Calculated properties

## C₂H₄K₂N₈O₂ [P2₁/c]
r²SCAN+rVV10 shifted to the HSE06 gap results
refractive index at 589 nm (at 13° from a): 1.56
refractive index at 589 nm (at 15° from c): 1.76
refractive index at 589 nm (along b): 1.78

## AgSnSbS₄ [Imma]
r²SCAN shifted to the HSE06 gap results
refractive index at 589 nm (along a): 3.06
refractive index at 589 nm (along b): 3.33
refractive index at 589 nm (along c): 3.05

## ZnSc2S4 [Pnma]
r²SCAN shifted to the HSE06 gap results
refractive index at 589 nm (along a): 2.72
refractive index at 589 nm (along b): 2.73
refractive index at 589 nm (along c): 2.72

## Y2CuScTe5 [Cmc21]
r²SCAN+rVV10 shifted to the HSE06 gap results
refractive index at 589 nm (along a): 3.77
refractive index at 589 nm (along b): 4.04
refractive index at 589 nm (along c): 4.23

## BaCa₂V₂O₈ [R3̄]
r²SCAN shifted to the HSE06 gap results
refractive index at 589 nm (across c): 2.01
refractive index at 589 nm (along c): 2.04

## Na₂BaPbBr₆ [R3]
r²SCAN shifted to the HSE06 gap with spin–orbit coupling results
refractive index at 589 nm (across c): 1.96
refractive index at 589 nm (along c): 1.92

## Tl₂CuUBr₈ [P2/m]
r²SCAN+U shifted to the HSE06 gap results
refractive index at 589 nm (along b): 1.26
refractive index at 589 nm (at 34° from a): 1.97
refractive index at 589 nm (at 41° from c): 2.12

## RbYMgBr₆ [P3̄1c]
r²SCAN+rVV10 shifted to the HSE06 gap results
refractive index at 589 nm (across c): 1.77
refractive index at 589 nm (along c): 1.75